First-principles data

crystal & space group & case & functional & remark & formation energy [eV] \\
\hline
Al2GaAsSb2 & Cm, no. 8 & Ga(As)⁰, relative to the pure elements, supercell of 36 atoms & r2SCAN meta-GGA & - & 2.58 \\
Fe5Ge & P-3m1 & neutral Fe vacancy (next to 11 Fe and 3 Ge), 36-atom cell, Fe-rich & PET-OMat-S (machine-learned potential) & - & 0.92 \\
InNb4SiC2 & P-6m2, no. 187 & Nb(i)⁰, relative to the pure elements, supercell of 32 atoms & HSE06 hybrid DFT & doubtful: it includes the strain energy of another functional's geometry & 1.47 \\
Al4NiPt3La2 & P-4m2, no. 115 & Pt(i)⁰, relative to the pure elements, supercell of 30 atoms & r2SCAN+rVV10 & - & -0.90 \\